With DFT-r2SCAN, we obtain for LiLuPb (P6̄2m, no. 189) a shear modulus of 39.8 GPa and a Young's modulus of 96 GPa.

With DFT-r2SCAN, we obtain for GdBeGe (P6̄m2, no. 187) a shear modulus of 80 GPa and a Young's modulus of 186 GPa.

With DFT-r2SCAN, we obtain for TiGeO₄ (Cmmm, no. 65) a shear modulus of 134 GPa and a Young's modulus of 338 GPa.

With r2SCAN+U, we obtain for CeNiCl₆ (R3̄, no. 148) a shear modulus of 16.3 GPa and a Young's modulus of 39 GPa.